At the DFT-LDA level, cubic rocksalt (B1) AlN with lithium and vanadium substituting 16.7% and 16.7% of the cations, respectively (relaxed lattice parameters and positions (zero stress), one Al32Li8V8N48 SQS, no configurational averaging) (remark: the same calculation in r2SCAN+rVV10 missed its lab check; a structure wasn't relaxed in its final electronic state; a structure has almost no gap, so the k-mesh may be too coarse; sensitive to the k-mesh or electronic state) shows an energy difference from the wurtzite phase, E − E_wurtzite of -97.7 meV per formula unit. According to ωB97M-V/SMD//B3LYP-D4 with no outer waters, aqueous-phase [Ru(C3H6NO2)(H2O)4]2+ (octahedral, doublet, ligand bound by 1 amine N and 1 carboxyl O; ligand, in any protonation state: L-alaninate) has a net atomic charge of ruthenium from intrinsic atomic orbitals of 1.35 e, an intrinsic atomic orbital charge on the L-alaninate ligand of -0.25 e, a mean IAO partial charge on the H₂O ligands of 0.22 e, an IAO charge on the most positive H of 0.455 e and a spin population at the Ru center of 0.91. According to LAK on r²SCAN geometries, a Zn atom (bonded to 4 O; 2.97 Å from the defect) at interstitial H (charge -1; as a hydroxyl; nearest metals Ga at 2.3 Å, Zn at 2.5 Å, Zn at 2.8 Å, Zn at 2.9 Å and Zn at 3.0 Å) in a-GaZnO (Ga:Zn = 1:1) (remark: such values missed their lab check; a learned potential made the glass; metals trap two of the electrons, and in HSE06 such forms are almost never as stable as charge +1; includes a lasting rearrangement of the glass) has a ⁶⁷Zn quadrupole coupling constant (C_Q) of 18.3 MHz. At the one-shot HSE06 on r²SCAN+rVV10 orbitals and geometries level, a slab model of the monoclinic HfO2 (110) surface (P21/c, free-standing, 8 cation layers) (38 Å² surface cell with 1 O chemisorbed on each side of the slab in a peroxide configuration) (remark: this method missed its lab check; the k-mesh can miss a band edge) shows an ionization energy from the bulk VBM averaged over both surfaces of 7.36 eV. According to r2SCAN meta-GGA, Ge:Tl (Fd-3m, [Tl] = 6.8×10²⁰ cm⁻³, 1.56% of Ge sites) (periodic charge-neutral doping, pristine r2SCAN lattice constants, SOC not included, using the L-valley conduction band edge) (remark: the same calculation in HSE06 missed its lab check) has an optical band gap widening of the undoped host with the same number of holes in the rigid-band model of 0.637 eV, an optical m* (undoped host, RBA, same hole density p) of 0.287 m_e and a ħω_p (unscreened, undoped host in the RBA, equal hole density) of 1.81 eV. At the DD-r²SCAN level, interstitial F in BN (F-43m) (in the lowest form on its migration path) (remark: depends on the cell's size; not checked against measurements) shows a lowest principal elastic dipole moment at charge +1 and EF = Ev (positive sign: defect expands the lattice) of 9.3 eV, an intermediate principal value of the elastic dipole tensor (positive = expansive) for charge state +1, Fermi level at the VBM of 12.2 eV and a P1 in the +1 charge state for EF = Ev (elastic dipole principal values ordered P1 ≥ P2 ≥ P3, positive for dilatation of the crystal) of 57.2 eV. According to PBEsol ΔSCF on r²SCAN+rVV10 geometries, an N atom (bonded to H, C and N, and to Ti of the surface) of intact adsorbed benzotriazole on clean C54 TiSi2(001) surface (adsorbate coverage of 0.64 per nm²) (remark: its lab check passed, but had no case like this; the thin slab distorts; the surface is metastable, as it has a lower form) has a binding energy of the N 1s photoemission line (zero at the Fermi level, calibrated using one measured line) of 400.77 eV. At the r²SCAN-D4/SMD//B3LYP-D4 level, H3PO4-induced splitting of Ga(OH)2(H2O)-PH2 (GaP model cluster) at its Ga–P bond under aqueous conditions (3 extra explicit H2O, [etchant] = 1 M, incoming ligand coordinates to the metal first) (remark: this method missed its lab check; in ωB97M-V/SMD it lies below a neighboring minimum, so is no barrier from that side; includes the metal's uptake of water; the metal may hold too few waters) shows a G_rel of the 3rd TS (Ga-P bond-breaking step, T = 25 °C, zero at isolated reactants) of -31.9 kJ mol⁻¹. According to transition-state theory on ωB97M-V//r²SCAN+rVV10, methylsilane adsorbed on amorphous Al2O3 surface with an OH density of 7.2 nm⁻² (1.11 nm² surface unit cell) (remark: not checked against measurements; includes a surface proton's move; one patch of a glass that a learned potential made; the slab has a lower form) has an Arrhenius activation energy for molecular desorption (250 °C) of 0.48 eV, a log10[k_des,mol (s⁻¹)] at 150 °C of 9.9, a log10[k_des,mol (s⁻¹)] at 250 °C of 11.0, a log10[k_des,mol (s⁻¹)] at 350 °C of 11.8 and a log10[k_des,mol (s⁻¹)] at 450 °C of 12.3. At the harmonic transition-state theory on rev-vdW-DF2 level, dissociation of adsorbed CH3CCH into CH2CCH* and H* on Si-terminated NiSi2(111) (remark: this method missed its lab check on barriers) shows a log10 of the forward rate constant in s⁻¹ at 200 °C of 2.9, a log10 of the forward rate constant in s⁻¹ at 300 °C of 4.6, a log10 of the forward rate constant in s⁻¹ at 400 °C of 5.7, a base-10 logarithm of the per-site reverse rate constant in s⁻¹ at 300 °C and unit coverages of 7.6 and a log10 of the probability of reaction per surface impingement from the gas at 300 °C of 0.0. At the PBEsol on r²SCAN+rVV10 geometries level, a freestanding ZrO2 membrane with (201) faces and 8 cation layers, derived from the antipolar orthorhombic Pbca polymorph (Miller indices referred to a 10.1 × 5.3 × 5.1 Å cell, 3 H2O adsorbed per 75 Å² surface cell on each side) (remark: not checked against measurements) shows an energy with respect to the bulk monoclinic (P21/c) phase and isolated H2O at 0 K of 167.1 meV per cation and a ΔE_bulk of the parent phase relative to the m-phase (P21/c) of 41.0 meV per cation. According to r²SCAN+rVV10, a C atom (bonded to 2 H and 2 C) of gaseous 1-isopropylcyclopentadiene (iPrCpH) (free molecule) has a d(C–H) of 1.10 Å and a C–C bond length of 1.50 Å. At the ωB97X-D3(BJ) level, gaseous Ni(MeCp)H (name: hydrido(methylcyclopentadienyl)nickel) shows a Hirshfeld charge on Ni of 0.20 e, a Hirshfeld charge of the methylcyclopentadienyl group of -0.03 e, a Hirshfeld charge on the terminal H atom bonded to the central Ni of -0.17 e, a net Hirshfeld spin population at the Ni site of 1.62, a Hirshfeld spin population (Nα − Nβ) of the CpMe moiety of 0.33 and a Hirshfeld spin density on the terminal H of the central Ni atom of 0.05. According to transition-state theory on optB88-vdW//r²SCAN+rVV10, the reaction Ru(tmm)(CO)3 → Ru(tmm)(CO)2* + CO (Ru(tmm)(CO)3 = tricarbonyl(trimethylenemethane)ruthenium) on amorphous InGaZnO4 surface with an OH density of 6.9 nm⁻² (A = 1.16 nm², P = 10 Pa) (remark: r2SCAN+rVV10 missed its lab check on sticking probabilities; one patch of a glass that a learned potential made; the slab has a lower form; with estimated vibrations) has an Arrhenius Ea of the reaction from the adsorbed state at 250 °C of 1.50 eV, a log10[k(250 °C)/s⁻¹] for the adsorbed precursor state reacting of -1.7, a log kb (base 10, backward reaction, s⁻¹) at 250 °C of 9.1 and a log10 of the reactive uptake coefficient at 250 °C of -10.8. According to r²SCAN molecular dynamics, a recoiling O atom in SiO2 (α-quartz structure, bonded to 2 Si, 180-atom cell at 0 K, kicked about 3° off the line of one of its bonds, away from that neighbour, 43° from pointing at a bonded neighbour, 109° from the c axis, on a line that passes 1.1 Å from the Si atom 1.2 Å ahead) has a largest single-atom E_kin excluding the struck atom, following a recoil of 11.9 eV of 1.8 eV, a largest single-atom E_kin excluding the struck atom, following a recoil of 14.3 eV of 2.1 eV, a largest single-atom E_kin excluding the struck atom, following a recoil of 17.2 eV of 2.3 eV, a largest single-atom E_kin excluding the struck atom, following a recoil of 18.8 eV of 2.5 eV and a largest single-atom E_kin excluding the struck atom, following a recoil of 20.6 eV of 2.6 eV. At the r²SCAN with HSE06 band edges level, fluorine-site arsenic (As_F) in rutile MgF2 (P4_2/mnm) (Δμi = 0 for all elements, relative to the elemental phases) (remark: not checked against measurements) shows a formation energy with the Fermi level at midgap of 10.07 eV and an equilibrium charge state for a mid-gap Fermi level of 1 e.